First-principles data

Zr2Te3Se [No. 8] by MACE-MPA-0 (machine-learned potential) -> volume 25.6 Å³/atom
titanium gold gallium carbide Ti4AuGaC2 [No. 187], (11-20) facet, film thickness 4.6 Å by DFT (r2SCAN) -> surface energy 2.30 J/m2